Relaxed structures from a DFT study of S on P's site at the P core of the 30° Shockley partial in InP (F-43m)

They can include metastable forms and reference structures, such as a clean host or a free molecule. Learned potentials proposed many of the starting structures, and made any amorphous part.

The defect in the dipole's cell (In288P287S, charge +1), relaxed in r2SCAN:
576
Lattice="22.3452 -20.4671 0.9988 21.172 20.4671 -0.9253 0 0 16.707" pbc="T T T"
P 13.006 9.792 -0.405
In 27.55 7.216 -0.257
P 27.513 9.778 -0.257
In 15.434 10.634 -0.274
In 29.907 10.636 -0.341
P 17.893 6.387 -0.227
P 25.143 6.374 -0.196
In 20.314 7.226 -0.192
P 20.282 9.781 -0.206
In 22.695 10.626 -0.202
P 15.466 13.194 -0.247
P 22.697 13.183 -0.162
In 17.889 14.044 -0.17
In 25.099 14.032 -0.197
In 25.219 3.817 -0.136
P 17.965 16.601 -0.076
P 25.126 16.589 -0.112
In 20.386 17.471 -0.054
In 15.87 0.448 0.033
In 22.942 0.413 0.023
P 13.514 -0.466 0.139
In 27.998 -2.98 0.235
In 13.639 -2.997 0.282
P 30.53 -7.227 0.392
P 32.976 -3.74 0.369
In 11.167 -6.639 0.485
In 32.95 -6.319 0.484
S 11.22 -4.038 0.496
P 8.725 -7.271 0.62
In 6.331 -2.999 0.742
In 35.416 -2.925 0.85
P 6.4 -0.441 0.877
In 4.059 0.473 0.998
P 42.966 -0.439 1.103
In 40.569 0.425 1.169
P 4.411 3.004 1.247
P 35.621 -0.393 1.281
In 6.861 3.834 1.305
P 6.924 6.388 1.421
In 35.926 3.887 1.518
P 9.992 -0.648 1.63
P 35.969 6.441 1.558
In 9.36 7.21 1.618
P 11.893 2.921 1.719
P 33.521 3.129 1.689
In 31.145 7.283 1.701
P 31.129 9.836 1.731
In 11.795 10.677 1.665
In 14.306 3.831 1.847
P 14.244 6.384 1.764
P 28.762 6.387 1.826
P 16.653 9.787 1.825
In 26.307 10.619 1.84
In 28.826 3.823 1.887
P 21.523 6.375 1.904
In 16.67 7.231 1.852
In 23.935 7.219 1.893
P 23.901 9.777 1.883
In 19.073 10.633 1.881
P 19.09 13.191 1.921
P 26.298 13.178 1.877
In 21.503 14.044 1.937
P 31.264 -0.453 1.978
P 19.182 2.975 1.954
P 26.427 2.969 1.956
In 21.597 3.82 1.968
P 21.565 16.602 2.031
In 23.971 17.471 2.004
P 24.174 -0.443 2.109
In 19.35 0.427 2.132
In 26.577 0.414 2.071
P 16.943 -0.427 2.185
In 12.255 0.422 2.159
P 19.532 -17.482 2.299
In 21.937 -16.618 2.251
P 22.007 -14.061 2.336
In 24.422 -13.21 2.342
In 22 -6.393 2.339
P 21.927 -3.838 2.261
In 17.102 -2.978 2.294
In 24.343 -2.993 2.269
In 33.509 0.661 2.333
In 17.202 -13.196 2.398
P 24.447 -10.652 2.372
P 17.204 -10.639 2.427
In 19.614 -9.796 2.375
In 26.867 -9.806 2.417
P 19.586 -7.239 2.358
P 26.857 -7.248 2.385
In 14.767 -6.417 2.443
P 14.689 -3.856 2.41
P 29.233 -3.838 2.357
In 31.653 -2.95 2.394
In 29.28 -6.395 2.461
In 9.917 -3.055 2.549
P 31.728 -10.684 2.562
In 12.372 -9.82 2.564
P 12.357 -7.249 2.612
P 34.164 -7.217 2.601
In 7.522 -6.453 2.732
In 36.598 -6.396 2.829
P 7.545 -3.898 2.772
In 7.811 0.434 2.817
P 36.659 -3.837 2.921
In 39.105 -3.006 3.02
P 2.978 -0.439 3.104
P 39.372 -0.457 3.239
In 0.586 0.437 3.164
In 36.98 0.375 3.351
P 8.14 2.928 3.376
P 37.099 2.962 3.571
In 10.596 3.731 3.749
P 10.585 6.311 3.728
In 34.772 7.27 3.662
In 32.379 3.986 3.805
P 32.343 6.517 3.794
In 13.002 7.218 3.835
P 13.006 9.789 3.773
In 29.92 10.645 3.835
In 27.554 7.23 3.917
P 27.52 9.788 3.919
In 15.431 10.64 3.903
P 15.455 13.202 3.93
P 15.527 2.975 3.972
P 30.035 2.967 3.963
In 17.958 3.821 4.028
In 25.217 3.819 4.037
P 17.888 6.376 3.952
P 25.149 6.376 3.978
In 20.308 7.223 3.987
P 20.285 9.78 3.97
In 22.698 10.631 3.975
P 22.712 13.191 4.014
In 17.879 14.044 4.011
In 25.118 14.048 3.982
In 30.123 0.386 4.106
P 22.813 2.968 4.063
P 17.945 16.601 4.115
P 25.189 16.61 4.062
In 20.363 17.466 4.129
P 27.731 -0.452 4.197
P 20.58 -0.438 4.206
In 15.67 0.435 4.24
In 22.977 0.417 4.188
P 23.134 -17.473 4.338
In 25.552 -16.61 4.342
In 20.718 -2.989 4.342
In 18.318 -16.629 4.397
P 25.63 -14.055 4.435
In 20.798 -13.21 4.43
P 23.209 -7.244 4.435
In 18.382 -6.396 4.447
P 18.309 -3.841 4.375
P 25.563 -3.847 4.377
In 27.984 -2.995 4.419
P 13.225 -0.428 4.377
P 18.39 -14.065 4.474
In 28.054 -13.208 4.501
P 20.814 -10.649 4.463
P 28.093 -10.647 4.517
In 16.004 -9.803 4.525
In 23.229 -9.801 4.457
P 15.975 -7.248 4.519
In 25.63 -6.403 4.462
P 32.991 -3.728 4.543
In 13.482 -2.971 4.486
P 13.599 -10.647 4.619
In 30.52 -9.794 4.63
P 30.534 -7.222 4.568
In 11.103 -6.375 4.684
In 32.954 -6.31 4.66
P 11.071 -3.78 4.691
P 8.726 -7.265 4.804
In 6.425 -2.999 4.919
In 35.457 -2.967 5.022
P 6.739 -0.443 5.006
In 4.289 0.431 5.141
In 33.595 0.654 5.131
P 42.885 -0.442 5.294
In 40.493 0.429 5.373
P 4.448 2.983 5.413
P 35.842 -0.469 5.485
In 6.884 3.819 5.464
P 6.935 6.379 5.583
In 35.952 3.897 5.676
P 35.976 6.449 5.739
In 9.365 7.211 5.786
In 11.796 10.678 5.84
P 11.843 2.892 5.928
P 33.565 3.106 5.861
P 14.231 6.364 5.946
In 31.137 7.291 5.901
P 31.126 9.837 5.914
In 14.277 3.803 6.035
In 28.813 3.826 6.029
P 28.755 6.388 5.999
In 16.659 7.221 6.027
P 16.649 9.78 5.998
In 26.306 10.615 6.017
P 19.191 2.976 6.128
P 26.416 2.967 6.13
In 21.605 3.821 6.144
P 21.526 6.375 6.079
In 23.937 7.217 6.066
P 23.899 9.774 6.059
In 19.07 10.628 6.056
P 19.094 13.186 6.093
P 26.294 13.171 6.06
In 21.506 14.044 6.108
P 31.47 -0.381 6.18
P 21.576 16.603 6.195
In 23.982 17.479 6.163
P 16.971 -0.434 6.282
P 24.147 -0.447 6.301
In 19.368 0.428 6.269
In 26.538 0.413 6.271
In 21.923 -16.615 6.431
P 21.921 -3.84 6.445
P 19.514 -17.479 6.476
P 22.002 -14.057 6.513
In 24.415 -13.199 6.52
P 24.448 -10.642 6.548
P 19.581 -7.236 6.541
In 21.995 -6.395 6.52
P 14.711 -3.857 6.534
P 29.259 -3.815 6.53
In 17.105 -2.984 6.455
In 24.337 -2.997 6.45
In 17.207 -13.19 6.574
P 17.203 -10.634 6.611
In 19.613 -9.793 6.556
In 26.87 -9.797 6.596
P 26.867 -7.237 6.561
In 14.759 -6.413 6.605
In 29.292 -6.377 6.636
In 31.682 -2.906 6.57
In 12.102 0.414 6.572
P 31.73 -10.684 6.735
In 12.372 -9.831 6.705
P 12.361 -7.277 6.702
P 34.161 -7.216 6.777
In 7.518 -6.457 6.913
In 9.918 -3.097 6.927
In 36.595 -6.399 7.019
P 7.527 -3.908 7.002
P 36.648 -3.842 7.129
In 39.086 -2.991 7.21
P 3.008 -0.427 7.194
In 7.681 0.454 7.238
In 0.609 0.438 7.281
P 39.312 -0.439 7.464
In 36.919 0.456 7.606
P 8.092 2.969 7.581
P 9.933 -0.625 7.745
P 37.099 3.013 7.761
In 34.76 7.278 7.841
In 10.56 3.754 7.942
P 10.576 6.328 7.908
P 13.006 9.794 7.949
In 32.365 3.899 7.953
P 32.352 6.455 7.961
In 12.998 7.224 8.011
In 29.903 10.635 8.012
P 15.557 2.98 8.143
P 29.998 2.999 8.128
P 17.895 6.391 8.127
In 27.547 7.212 8.097
P 20.283 9.783 8.148
P 27.51 9.771 8.097
In 15.435 10.635 8.08
P 15.467 13.195 8.106
In 30.178 0.45 8.211
P 22.811 2.966 8.244
In 17.972 3.841 8.198
In 25.218 3.815 8.218
P 25.141 6.371 8.157
In 20.315 7.228 8.162
In 22.696 10.627 8.151
P 22.697 13.184 8.192
In 17.89 14.045 8.183
In 25.099 14.033 8.157
P 25.133 16.589 8.243
P 27.783 -0.436 8.343
P 17.968 16.602 8.279
In 20.39 17.471 8.302
P 20.535 -0.433 8.392
In 15.864 0.45 8.387
In 22.942 0.413 8.377
P 23.141 -17.474 8.502
In 25.561 -16.612 8.501
In 20.705 -2.984 8.522
P 13.526 -0.476 8.492
In 18.33 -16.618 8.583
P 25.634 -14.057 8.599
In 20.8 -13.205 8.61
P 20.819 -10.646 8.639
In 23.233 -9.798 8.635
P 23.215 -7.241 8.611
In 18.366 -6.39 8.627
In 25.635 -6.395 8.637
P 18.295 -3.833 8.557
P 25.575 -3.839 8.551
In 13.549 -3.028 8.644
In 27.996 -2.981 8.588
P 18.393 -14.057 8.654
In 28.061 -13.22 8.667
P 28.094 -10.656 8.69
In 15.986 -9.797 8.704
P 15.955 -7.238 8.699
P 30.53 -7.227 8.745
P 32.976 -3.739 8.722
P 13.574 -10.629 8.8
In 30.519 -9.799 8.805
In 11.171 -6.57 8.839
In 32.95 -6.318 8.838
P 11.229 -4.052 8.851
P 8.736 -7.288 8.975
In 6.344 -3.003 9.098
In 35.417 -2.924 9.204
P 6.395 -0.441 9.232
In 4.06 0.472 9.352
P 42.966 -0.439 9.458
In 40.57 0.426 9.523
P 35.621 -0.392 9.635
P 4.409 3.005 9.601
In 6.858 3.838 9.659
P 6.923 6.392 9.775
In 35.926 3.888 9.873
P 35.967 6.443 9.914
P 9.979 -0.635 9.988
P 33.521 3.129 10.043
In 9.36 7.212 9.971
In 11.796 10.678 10.019
P 11.895 2.928 10.07
P 14.245 6.388 10.118
In 31.144 7.279 10.055
P 31.129 9.828 10.082
In 14.306 3.834 10.197
In 28.826 3.821 10.241
P 28.761 6.383 10.18
In 16.671 7.233 10.205
In 23.935 7.22 10.246
P 16.654 9.789 10.178
P 23.901 9.777 10.236
In 19.074 10.635 10.235
In 26.308 10.62 10.191
P 26.302 13.179 10.229
P 31.264 -0.453 10.332
P 19.184 2.977 10.307
P 26.426 2.967 10.31
In 21.599 3.822 10.322
P 21.523 6.376 10.257
P 19.092 13.193 10.275
In 21.504 14.045 10.29
In 26.576 0.412 10.424
P 21.572 16.603 10.387
In 23.981 17.469 10.359
P 16.949 -0.425 10.535
P 24.174 -0.443 10.462
In 12.246 0.421 10.489
In 19.352 0.429 10.486
In 21.938 -16.618 10.605
P 21.926 -3.838 10.615
In 17.107 -2.977 10.648
In 24.343 -2.994 10.623
P 19.532 -17.481 10.652
P 22.008 -14.06 10.689
In 24.423 -13.21 10.695
P 24.447 -10.651 10.725
In 19.612 -9.795 10.729
P 19.584 -7.238 10.71
P 26.857 -7.248 10.738
In 21.998 -6.393 10.692
P 29.232 -3.839 10.71
In 31.653 -2.95 10.747
In 33.509 0.661 10.687
In 17.2 -13.194 10.752
P 17.202 -10.638 10.779
In 26.868 -9.807 10.77
In 14.754 -6.407 10.798
In 29.28 -6.395 10.814
P 14.712 -3.849 10.755
In 9.956 -3.098 10.83
P 31.729 -10.682 10.915
In 12.372 -9.826 10.919
P 12.358 -7.271 10.96
P 34.164 -7.216 10.954
In 7.525 -6.441 11.065
P 7.561 -3.888 11.135
In 36.598 -6.395 11.182
In 7.827 0.436 11.159
P 36.66 -3.837 11.274
In 39.106 -3.006 11.373
P 2.979 -0.439 11.46
In 0.588 0.437 11.519
P 39.373 -0.457 11.593
In 36.981 0.375 11.705
P 8.136 2.932 11.731
P 37.099 2.961 11.925
In 34.772 7.271 12.021
In 10.591 3.733 12.094
P 10.586 6.313 12.082
P 32.343 6.517 12.149
P 13.006 9.79 12.127
In 32.379 3.985 12.159
In 13.002 7.219 12.188
In 29.92 10.644 12.18
P 15.528 2.975 12.323
P 30.035 2.967 12.317
P 17.888 6.377 12.306
P 25.149 6.376 12.331
In 20.309 7.223 12.34
In 27.554 7.229 12.269
P 20.286 9.781 12.324
P 27.521 9.788 12.27
In 15.431 10.641 12.257
In 22.699 10.631 12.328
P 15.455 13.203 12.284
In 25.119 14.048 12.33
P 22.814 2.969 12.417
In 17.958 3.822 12.38
In 25.217 3.819 12.39
P 22.713 13.192 12.368
In 17.88 14.044 12.365
P 25.198 16.611 12.422
In 22.978 0.417 12.542
In 30.123 0.386 12.46
P 17.945 16.601 12.468
In 20.364 17.466 12.481
P 27.732 -0.452 12.551
P 20.581 -0.438 12.56
In 15.671 0.434 12.584
P 23.134 -17.473 12.691
In 18.319 -16.629 12.75
In 25.552 -16.61 12.696
P 18.315 -3.842 12.731
P 25.563 -3.847 12.731
In 20.722 -2.989 12.699
P 13.227 -0.43 12.713
P 18.39 -14.065 12.826
P 25.631 -14.055 12.788
In 20.798 -13.21 12.783
P 20.814 -10.649 12.815
In 23.23 -9.801 12.81
P 23.209 -7.244 12.788
In 18.383 -6.396 12.802
In 25.63 -6.402 12.815
In 13.485 -2.973 12.809
In 27.984 -2.995 12.773
In 28.054 -13.207 12.855
P 28.093 -10.647 12.871
In 16.004 -9.804 12.879
P 15.977 -7.249 12.869
P 30.534 -7.222 12.922
P 32.99 -3.728 12.897
P 13.599 -10.646 12.98
In 30.52 -9.793 12.984
In 11.104 -6.374 13.012
In 32.954 -6.311 13.013
P 11.073 -3.779 13.045
P 8.728 -7.265 13.143
In 6.437 -3.001 13.265
In 35.457 -2.968 13.375
P 6.746 -0.444 13.354
In 4.294 0.429 13.494
In 33.595 0.654 13.485
P 42.885 -0.442 13.648
In 40.494 0.429 13.727
P 35.842 -0.469 13.838
P 4.449 2.982 13.767
In 6.885 3.819 13.817
P 6.935 6.378 13.939
In 35.953 3.896 14.031
P 35.978 6.447 14.095
In 9.364 7.21 14.14
P 33.566 3.106 14.216
In 11.795 10.678 14.194
P 11.842 2.894 14.278
P 14.23 6.363 14.299
In 31.138 7.294 14.255
P 31.126 9.844 14.265
In 14.278 3.802 14.385
In 28.814 3.829 14.383
P 21.525 6.375 14.432
P 28.756 6.391 14.353
In 16.659 7.22 14.38
In 23.937 7.217 14.42
P 16.648 9.779 14.351
P 23.9 9.774 14.413
In 19.07 10.627 14.409
In 26.307 10.613 14.367
P 19.093 13.186 14.446
P 26.294 13.171 14.412
P 31.471 -0.381 14.534
P 19.189 2.975 14.481
P 26.417 2.969 14.484
In 21.604 3.82 14.497
In 21.506 14.044 14.461
P 21.574 16.602 14.549
In 23.979 17.48 14.513
P 16.967 -0.436 14.633
In 19.367 0.426 14.621
In 26.539 0.414 14.625
P 24.148 -0.447 14.655
P 19.515 -17.479 14.83
In 21.923 -16.615 14.784
P 21.924 -3.84 14.802
In 17.11 -2.985 14.807
In 24.339 -2.996 14.805
P 22.002 -14.057 14.866
In 17.209 -13.192 14.928
In 24.415 -13.199 14.873
P 24.448 -10.642 14.901
In 19.616 -9.795 14.91
P 19.584 -7.238 14.894
P 26.867 -7.237 14.915
In 21.998 -6.395 14.873
P 14.703 -3.868 14.87
P 29.26 -3.815 14.883
In 31.683 -2.906 14.924
In 12.117 0.417 14.897
P 17.206 -10.636 14.964
In 26.87 -9.797 14.95
In 14.774 -6.425 14.96
In 29.292 -6.377 14.99
P 31.73 -10.684 15.09
In 12.372 -9.825 15.06
P 12.359 -7.255 15.05
P 34.161 -7.216 15.131
In 7.517 -6.468 15.243
In 9.894 -3.058 15.211
In 36.595 -6.399 15.372
P 7.535 -3.918 15.37
P 36.647 -3.842 15.482
P 3.01 -0.427 15.547
In 39.085 -2.991 15.562
In 0.61 0.438 15.634
In 7.68 0.446 15.585
P 39.312 -0.44 15.817
P 8.097 2.96 15.933
In 36.919 0.455 15.96
P 9.949 -0.634 16.098
P 37.1 3.011 16.115
In 34.76 7.279 16.194
In 10.562 3.752 16.296
In 32.365 3.901 16.306
P 10.576 6.326 16.262
P 32.352 6.459 16.314
In 12.998 7.222 16.365
P 15.553 2.975 16.497
P 29.999 3.001 16.482
In 30.178 0.452 16.564
P 22.811 2.967 16.598
In 17.971 3.837 16.552
P 20.534 -0.433 16.746
P 27.784 -0.435 16.697
P 23.141 -17.474 16.856
In 18.331 -16.619 16.936
In 25.561 -16.613 16.853
P 18.291 -3.834 16.911
P 25.577 -3.839 16.906
In 20.705 -2.984 16.876
P 18.395 -14.058 17.007
P 25.634 -14.057 16.953
In 20.802 -13.206 16.964
In 28.061 -13.22 17.021
P 28.093 -10.657 17.045
P 20.821 -10.647 16.993
In 23.235 -9.798 16.989
P 23.217 -7.241 16.965
In 18.375 -6.392 16.98
In 25.637 -6.395 16.991
In 15.991 -9.805 17.058
P 15.964 -7.243 17.052
P 13.575 -10.624 17.154
In 30.518 -9.8 17.158
